## InSeCl7 in P1, No. 1, pressurized to 1 GPa
rev-vdW-DF2 results
volume: 26 Å³ per atom

## V6Cu3Ag in Amm2
r²SCAN results
D(E) averaged from about 0.2 eV below to about 0.2 eV above E_F: 0.753 states/eV per atom

## La3Ru2Pb3 in C2/m, No. 12
MS-B86bl results
D(E) averaged from about 0.2 eV below to about 0.2 eV above E_F: 0.591 states/eV per atom

## Cr3Se4 in P-1, -1.5% biaxial strain in the (001) plane
PBEsol results
D(E) averaged from about 0.4 eV below to about 0.4 eV above E_F: 0.509 states/eV per atom
largest local magnetic moment (spin contribution): 2.649 μB
strain energy: 2.806 meV/atom
mean in-plane stress (negative in compression): -1.665 GPa
experiment: unstrained Cr3Se4 (C2/m): ordered moment = 4 μB (for Cr, 4.2 K, Cr I site)

## Si4CSn2Ge in P1, No. 1, Cm atomic arrangement with 67% mixed pairs
PBEsol results
volume: 20 Å³ per atom

## CeOF in P63/mmc
LDA results
magnetic moment: 0.3 μ_B/atom

## InSbTe2 in C2/m, at 4 GPa
r²SCAN results
remark: doubtful: two programs disagree under PBEsol
distance from Te to its farthest first-shell neighbor: 3.148 Å

## Li2ReBr6 in P-31m, No. 162
HSE06 results
remark: not the ground state
magnetic moment: 0.3 μ_B/atom

## CrNiAl2 in P4/mmm, No. 123
r²SCAN results
E_f: -0.4 eV per atom

## Ce2Ir3PdSi4 in P-4m2, No. 115
PBEsol results
remark: doubtful
magnetic moment: 0.1 μ_B/atom

## cubic SrVO3 in Pm-3m, +6.75% shear strain between [110] and [001]
r²SCAN+SOC results
D(E) averaged from about 0.2 eV below to about 0.2 eV above E_F: 0.295 states/eV per atom
largest local magnetic moment (spin contribution): 1.008 μB
maximum magnitude of the site-projected orbital moment: 0.020 μB

## chromium sulfide chloride (CrSCl) in P3m1, No. 156, pressurized to 2 GPa
LDA results
largest local magnetic moment (spin contribution): 2.672 μB
E_MAE (easy axis > 0): 0.022 meV/atom
magnetocrystalline anisotropy energy density (positive for an easy axis): 0.209 MJ/m³
M_orb for the most magnetic atomic species: -0.020 μB